Computed values

HSE06 gives zinc-blende cadmium sulfide (space group F-43m) a computed band gap Eg of 1.89 eV. Measurements on it find a band gap of 2.53 eV (zincblende).

Tersoff (force field) gives GeSi5 (space group Imm2) (-2.25% uniaxial strain along [010]) an E(ε) − E(0) of 4.554 meV/atom and a σ (uniaxial, tension positive) of -3.117 GPa.

r2SCAN+rVV10 predicts that trigonal MgThBr6 (space group P-31m) has an effective mass of electrons of 4.91 mₑ.

r2SCAN gives Ga4AlPN3Sb (space group Cm) (remark: doubtful: the cell and its end members may not have kept one structure) an energy relative to the composition-weighted average of Ga4AlP4Sb and Ga4AlN4Sb in their Imm2 forms of 95.30 meV/atom.

PET-OMAD-S (machine-learned potential) gives tetragonal KMg4SbBi2 (space group P4/mmm) (+0.8% [001] uniaxial strain) a lowest zone-centre optic mode frequency (negative when imaginary) of 43.13 cm^-1.

r2SCAN predicts that cubic La6Al2O (space group Fm-3m) (uniaxial [110] strain of +1.5%, laterally clamped) has a lowest zone-centre optic mode frequency (negative when imaginary) of 12.44 cm^-1.

HSE06 predicts that Ca2Co2AgAuGe4 (space group C222) (remark: not the ground state; doubtful) has a ΔHf of -0.40 eV per atom.

r2SCAN gives tetragonal Cu2GaSbSe4 (space group I-42m) a volume per atom of 24.3 Å³ per atom.